Compound, Space group, Method, Remark, Formation energy per atom [eV per atom], measured
La2YCuO6, P2/m, DFT-PBEsol, -, -2.77, -
Sr2Pd3Ge, R-3m, DFT-r2SCAN, -, -0.70, -
Mn2GeSe4, Cmmm, optB86b-vdW, not the ground state; doubtful: it includes the strain energy of another functional's geometry, -0.26, -
MgCuP, P-62m, PET-OMAD-S (machine-learned potential), -, -0.46, -
Ba2ZnP2, Ibam, DFT-HSE06, -, -1.04, -
Sc3CuO, Pm-3m, DFT-r2SCAN, -, -1.39, -
Cs2TiCl6, Fm-3m, DFT-PBEsol, -, -1.94, formation enthalpy -1797 kJ/mol
Sc2Ni3Pt, R-3m, LAK, doubtful: it includes the strain energy of another functional's geometry, -0.62, -
Zr3Ag2AuAl3, P-62m, DFT-PBEsol, -, -0.38, -
Ge2SnS4, C2/m, MS1, -, -0.21, -
Hf2ZrSeTe5, P3m1, r2SCAN+rVV10, doubtful: it includes the strain energy of another functional's geometry, -1.09, -
Fr2Se3, Cmc21, DFT-PBEsol, -, -0.77, -